First-principles data

Q: What does r²SCAN on r²SCAN+rVV10 geometries give for a Cl atom (bonded to Zr) of intact adsorbed ZrCl4 on (2×2)-O/Ru(0001) (0.25 ML, hcp hollow) (coverage 0.99 per nm²)?
A: The ground-state Bader charge of Cl is -0.60 e, the Bader charge of Cl with the core hole (hole charge included) is 0.03 e and the Bader electrons gained by the adsorbate upon core-hole creation (overestimates the charge transfer) is 0.71.

Q: What does r²SCAN on r²SCAN+rVV10 geometries give for a Cl atom (bonded to Hf, and to Ti of the surface; one of 3 alike) of intact adsorbed HfCl4 on clean (001)-oriented C54 TiSi2 surface (coverage 0.64 per nm²) (remark: the thin slab distorts; the surface is metastable, as it has a lower form; partly dissociated, with a bond stretched by over 18%)?
A: The ground-state Bader charge of Cl is -0.69 e, the Bader charge of Cl with the core hole (hole charge included) is -0.06 e, the Bader electrons gained by the adsorbate upon core-hole creation (overestimates the charge transfer) is 0.57 and the range of initial-state Cl 2p3/2 core-level shifts among like atoms (max − min) is 0.32 eV.

Task: estimate the r²SCAN on r²SCAN+rVV10 geometries result for a Cl atom (in Cl3Hf; bonded to Hf, and to Zn of the surface; one of 2 alike) of the adsorbed product of the step HfCl4 → HfCl3* + Cl* on ZnO(10-10) (wurtzite, clean surface) (coverage 0.75 per nm²) (remark: the product may have lower forms).
Answer: ground-state Bader charge of Cl -0.64 e, Bader charge of Cl with the core hole (hole charge included) 0.06 e and Bader electrons gained by the adsorbate upon core-hole creation (overestimates the charge transfer) 0.27

Task: estimate the r²SCAN result for one Cl atom captured by the Ti monovacancy in titanium trialuminide in I4/mmm, No. 139 (Cl next to 3 Ti and 9 Al, one Al atom moved from its own site to a site of Ti).
Answer: QTAIM atomic charge q(Cl) -1.00 e and QTAIM atomic basin volume of Cl 18.6 Å³

Task: estimate the r²SCAN on r²SCAN+rVV10 geometries result for a Cl atom (bonded to 2 Hf of the surface) of reacted BCl3 (split into BCl2 (on Hf and O) and Cl (on Hf)) on bare monoclinic HfO2(001) (coverage 0.95 per nm²) (remark: the surface is metastable, as it has a lower form; other products may be lower).
Answer: ground-state Bader charge of Cl -0.67 e, Bader charge of Cl with the core hole (hole charge included) 0.05 e and Bader electrons gained by the adsorbate upon core-hole creation (overestimates the charge transfer) 0.24

Task: estimate the r²SCAN on r²SCAN+rVV10 geometries result for a Cl atom (bonded to Mo; one of 4 alike) of gaseous tetrachlorooxomolybdenum (MoOCl4) (isolated molecule).
Answer: ground-state Bader charge of Cl -0.42 e and Bader charge of Cl with the core hole (hole charge included) 0.13 e

Task: estimate the r²SCAN on r²SCAN+rVV10 geometries result for a Cl atom (in Cl4Si2; bonded to Si; one of 4 alike) of the adsorbed product of the step O-H* + O-Si(SiCl3)Cl2* → (O)2Si(SiCl3)Cl* + HCl (earlier: Si2Cl6 binds at O-H and loses Cl as HCl; SiCl3 = trichlorosilyl) on a-SiO2 functionalized with OH at 4.1 groups/nm² (coverage 0.69 per nm²) (remark: one small patch, and a learned potential made the glass; the surface is metastable, as it has a lower form; the product may have lower forms).
Answer: ground-state Bader charge of Cl -0.73 e, Bader charge of Cl with the core hole (hole charge included) 0.03 e, Bader electrons gained by the adsorbate upon core-hole creation (overestimates the charge transfer) 0.08 and range of initial-state Cl 2p3/2 core-level shifts among like atoms (max − min) 0.18 eV

Task: estimate the r²SCAN on r²SCAN+rVV10 geometries result for a Cl atom (bonded to Mo) of intact adsorbed MoCl5 on NiSi(010) (clean surface, Pnma indexing, b = shortest axis) (coverage 0.89 per nm²) (remark: the thin slab distorts; the surface is metastable, as it has a lower form; partly dissociated, with a bond stretched by over 18%; at best metastable, as a reacted form is lower).
Answer: ground-state Bader charge of Cl -0.50 e